| Crystal | Symmetry | Method | Result |
|---|---|---|---|
| CuNi6V | P-6m2 | r2SCAN meta-GGA | Cu quadrupolar coupling magnitude 3.76 MHz; highest Cu NQR frequency 1.89 MHz |
| BaAuIn2Ga | I4mm | r2SCAN meta-GGA | In quadrupolar coupling magnitude 151 MHz; highest In NQR frequency 25.2 MHz; V_zz(Ga) -1.84 ×10²¹ V/m²; asymmetry parameter η of the Ga EFG tensor 0.00; Ga quadrupolar coupling magnitude 7.62 MHz; highest Ga NQR frequency 3.81 MHz |
| Co3GaGe2 | P6/mmm | r2SCAN meta-GGA | Ga quadrupolar coupling magnitude 95.5 MHz; highest Ga NQR frequency 47.7 MHz; V_zz(Ge) -15.5 ×10²¹ V/m²; asymmetry parameter η of the Ge EFG tensor 0.02; Ge quadrupolar coupling magnitude 73.3 MHz; highest Ge NQR frequency 12.2 MHz |
| ordered Hf1.5Zr0.5N | P-3m1 | r2SCAN meta-GGA | Zr quadrupolar coupling magnitude 2.65 MHz; highest Zr NQR frequency 0.796 MHz |
| Au4Mg2Sr | I4/mmm | r2SCAN meta-GGA | Mg quadrupolar coupling magnitude 1.67 MHz; highest Mg NQR frequency 0.500 MHz |
| C10H8ClN | Pca21 | r2SCAN+rVV10 | Cl quadrupolar coupling magnitude 69.6 MHz; highest Cl NQR frequency 34.9 MHz |
| BaF4OTi | Pbcm | r2SCAN meta-GGA | Ti quadrupolar coupling magnitude 7.99 MHz; highest Ti NQR frequency 1.60 MHz; V_zz(O) 1.30 ×10²¹ V/m²; asymmetry parameter η of the O EFG tensor 0.08; O quadrupolar coupling magnitude 0.805 MHz; highest O NQR frequency 0.241 MHz |
| CFKMnO3 | P-6c2 | r2SCAN+U | O quadrupolar coupling magnitude 7.40 MHz; highest O NQR frequency 2.06 MHz; V_zz(F) 6.44 ×10²¹ V/m²; asymmetry parameter η of the F EFG tensor 0.00 |
| Ni14CuAl | Amm2 | r2SCAN meta-GGA | Al quadrupolar coupling magnitude 1.86 MHz; highest Al NQR frequency 0.556 MHz |
| CaZn2Al | Cmcm | r2SCAN meta-GGA | Zn quadrupolar coupling magnitude 6.23 MHz; highest Zn NQR frequency 1.86 MHz; V_zz(Al) 1.10 ×10²¹ V/m²; asymmetry parameter η of the Al EFG tensor 0.48; Al quadrupolar coupling magnitude 3.90 MHz; highest Al NQR frequency 1.12 MHz |
| C9H13ClCuN2O3 | P21 | r2SCAN+rVV10 | Cl quadrupolar coupling magnitude 21.0 MHz; highest Cl NQR frequency 10.7 MHz |
| Hf2NiSb | P21/m | r2SCAN meta-GGA | Sb quadrupolar coupling magnitude 16.7 MHz; highest Sb NQR frequency 5.01 MHz |
| AgCdCl6In | P-31c | r2SCAN+rVV10 | In quadrupolar coupling magnitude 10.0 MHz; highest In NQR frequency 1.67 MHz; V_zz(Cl) -11.9 ×10²¹ V/m²; asymmetry parameter η of the Cl EFG tensor 0.60; Cl quadrupolar coupling magnitude 23.5 MHz; highest Cl NQR frequency 12.4 MHz |
| Mg2AgGa2Al2 | C2/m | r2SCAN meta-GGA | Al quadrupolar coupling magnitude 4.71 MHz; highest Al NQR frequency 1.41 MHz |
| AlGa3Ni3Pd | R3 | r2SCAN meta-GGA | Pd quadrupolar coupling magnitude 30.1 MHz; highest Pd NQR frequency 9.03 MHz; V_zz(Ga) -6.10 ×10²¹ V/m²; asymmetry parameter η of the Ga EFG tensor 0.33; Ga quadrupolar coupling magnitude 25.2 MHz; highest Ga NQR frequency 12.8 MHz |
| Ga2In3Mg2 | P-1 | r2SCAN meta-GGA | Ga quadrupolar coupling magnitude 17.2 MHz; highest Ga NQR frequency 9.68 MHz |
| Zr2TiTe6 | C2/m | r2SCAN+rVV10 | Ti quadrupolar coupling magnitude 14.6 MHz; highest Ti NQR frequency 3.12 MHz |
| Cs2F6NaPu | Fm-3m | r2SCAN+U | Na quadrupolar coupling magnitude 0.285 MHz; highest Na NQR frequency 0.142 MHz; V_zz(F) 1.51 ×10²¹ V/m²; asymmetry parameter η of the F EFG tensor 0.05 |
| BaMnN3 | Cmcm | r2SCAN meta-GGA | Mn quadrupolar coupling magnitude 26.7 MHz; highest Mn NQR frequency 8.01 MHz |
| Al2CaGa2 | I4/mmm | r2SCAN meta-GGA | Ga quadrupolar coupling magnitude 0.903 MHz; highest Ga NQR frequency 0.452 MHz; V_zz(Al) -1.21 ×10²¹ V/m²; asymmetry parameter η of the Al EFG tensor 0.00; Al quadrupolar coupling magnitude 4.30 MHz; highest Al NQR frequency 1.29 MHz |
| CoPt9Zn2 | P4/mmm | r2SCAN meta-GGA | Zn quadrupolar coupling magnitude 0.289 MHz; highest Zn NQR frequency 0.087 MHz |
| C4H10Cl2GaN | P21/c | r2SCAN+rVV10 | Ga quadrupolar coupling magnitude 14.6 MHz; highest Ga NQR frequency 8.26 MHz |
| AlRh6V | P4/mmm | r2SCAN meta-GGA | Al quadrupolar coupling magnitude 0.949 MHz; highest Al NQR frequency 0.285 MHz |
| CaPd | Pnma | r2SCAN meta-GGA | Pd quadrupolar coupling magnitude 72.7 MHz; highest Pd NQR frequency 20.6 MHz |
| Nb2Ta8Zr | C2/m | r2SCAN meta-GGA | Nb quadrupolar coupling magnitude 8.08 MHz; highest Nb NQR frequency 1.34 MHz |
| Al2GaO6Sc | C2/c | r2SCAN meta-GGA | Ga quadrupolar coupling magnitude 33.5 MHz; highest Ga NQR frequency 17.1 MHz; V_zz(Al) -1.40 ×10²¹ V/m²; asymmetry parameter η of the Al EFG tensor 0.11; Al quadrupolar coupling magnitude 4.95 MHz; highest Al NQR frequency 1.48 MHz |
| Ti3AlN | C2/m | r2SCAN meta-GGA | N quadrupolar coupling magnitude 0.147 MHz; highest N NQR frequency 0.145 MHz |
| Co2PdY5 | I4/mcm | r2SCAN meta-GGA | Pd quadrupolar coupling magnitude 92.4 MHz; highest Pd NQR frequency 26.5 MHz |
| As3Ga4N | P-43m | r2SCAN meta-GGA | As quadrupolar coupling magnitude 61.0 MHz; highest As NQR frequency 30.5 MHz; V_zz(N) 0.00 ×10²¹ V/m² |
| C19H18FNO | P21 | r2SCAN+rVV10 | N quadrupolar coupling magnitude 3.84 MHz; highest N NQR frequency 3.06 MHz; V_zz(F) 27.2 ×10²¹ V/m²; asymmetry parameter η of the F EFG tensor 0.05 |
| Co3La2Ni | R-3m | r2SCAN meta-GGA | Co quadrupolar coupling magnitude 19.9 MHz; highest Co NQR frequency 3.95 MHz; V_zz(Ni) -4.17 ×10²¹ V/m²; asymmetry parameter η of the Ni EFG tensor 0.00; Ni quadrupolar coupling magnitude 16.3 MHz; highest Ni NQR frequency 8.16 MHz |
| AlCu3La2 | P63/mmc | r2SCAN meta-GGA | Cu quadrupolar coupling magnitude 5.06 MHz; highest Cu NQR frequency 2.59 MHz; V_zz(Al) 0.35 ×10²¹ V/m²; asymmetry parameter η of the Al EFG tensor 0.00; Al quadrupolar coupling magnitude 1.24 MHz; highest Al NQR frequency 0.372 MHz |